## quartz (SiO$_{2}$) (space group P3$_{2}$21, trigonal), hafnium–potassium complex (Hf$_{Si}$–K$_{i}$)
HSE06 results
pairing energy (Hf$_{Si}^{×}$ + K$_{i}^{•}$ ⇌ (Hf$_{Si}$-K$_{i}$)$^{•}$, energy cost of separating the pair): 0.27 eV

## Zn2SnSiP4 (space group I-4), O on P's site
r²SCAN with HSE06 band edges results
remark: further charges may be stable
0–0 transition energy for hole capture starting from charge state -1: 1.09 eV
E$_{rel}$ (h⁺ capture at q = -1): 0.45 eV
average phonon energy for hole capture in charge state -1: 23 meV
Huang–Rhys factor S (lower bound, hole capture, q = -1): 19.8
ΔE$_{b}$ (classical, nonradiative hole capture, q = -1): 0.22 eV
peak emission energy E$_{em}$ for hole capture at charge -1 (if radiative): 0.64 eV

## Ba$_{3}$GaO$_{5}$ (space group I4/mcm, tetragonal), (110) slab, top layer a half layer of O, then Ba
r2SCAN results
E$_{vac}$ − E$_{F}$: 3.42 eV

## rock-salt NaI, sodium vacancy hopping, charge state -1
RPA+ on HSE06's orbitals results
E$_{m}$ (shortest jump, 4.57 Å): 0.53 eV

## Lu$_{0.75}$Sc$_{1.25}$O$_{3}$ (space group Ia$\bar{3}$, cubic), random substitutional alloy
r2SCAN results
mixing enthalpy ΔH$_{mix}$: 14.1 meV per atom
enthalpic interaction parameter: 0.150 eV per shared site
D$_{calc}$: 6.19 g/cm^3
departure of the cell volume from Vegard's law (positive if larger): 0.1 %

## La$_{2}$Fe$_{2}$Si$_{2}$C (space group C2/m, monoclinic), (100) slab, top layer a half layer of C, then La
r2SCAN results
surface energy σ: 1.73 J m-2

## La$_{2}$MgIn$_{8}$ (space group P4/mmm, tetragonal), (001) slab, top layer Mg, then 2 In and, on the other side, top layer 2 In, then LaIn
r2SCAN results
surface energy γ̄ (mean of top and bottom surfaces): 0.82 J m-2
mean tensile surface stress averaged over in-plane directions: 1.7 N/m

## Ba2CaTeO6 (space group Fm-3m), interstitial H
r²SCAN with HSE06 band edges results
0–0 transition energy for hole capture starting from charge state -1: 3.63 eV
E$_{rel}$ (h⁺ capture at q = -1): 1.48 eV
average phonon energy for hole capture in charge state -1: 55 meV
Huang–Rhys factor S (lower bound, hole capture, q = -1): 26.7
ΔE$_{b}$ (classical, nonradiative hole capture, q = -1): 0.78 eV
peak emission energy E$_{em}$ for hole capture at charge -1 (if radiative): 2.15 eV

## orthorhombic Zr$_{3}$N$_{4}$, sulfur replacing nitrogen (S$_{N}$), 4c site at fractional coordinates (0.36, 0.25, 0.48), chemical potentials from the compound's predicted decomposition products
r²SCAN with HSE06 band edges results
remark: further charges may be stable
E$_{form}$ (E$_{F}$ at midgap): 1.43 eV

## tetragonal perovskite SrHfO$_{3}$, niobium replacing hafnium (Nb$_{Hf}$)
r²SCAN with HSE06 band edges results
remark: The perfect crystal gains by a distortion that a defect or a carrier set off in another calculation, so it is probably unstable at 0 K, and these numbers are for the undistorted form
no. of unpaired electrons for defect charge +1: 0.00
no. of unpaired electrons for defect charge 0: 1
no. of unpaired electrons for defect charge -1: 2
no. of unpaired electrons for defect charge -2: 3

## RbYbS$_{2}$ (space group R$\bar{3}$m, rhombohedral), (10$\bar{1}$1) slab, top layer a half layer of Rb, then S
r²SCAN+rVV10 results
surface energy σ: 0.66 J m-2

## Bi2InS4Cl (space group C2/m)
r²SCAN+rVV10 results
exfoliation energy of the unrelaxed monolayer: 47.9 meV Å⁻²
d$_{interlayer}$ (bulk): 4.07 Å
shortest interatomic distance between layers: 3.13 Å